Calculated properties

- H$_3$I$_3$OPb [P6$_3$, hexagonal]: DFT-r2SCAN formation enthalpy -0.70 eV per atom